crystal & case & method & remark & specific surface energy [J m⁻²] \\
\hline
(10-10) surface of wurtzite (P63mc) ZnO & bare, lowest termination found & r²SCAN+rVV10 & not checked against measurements & 1.29 \\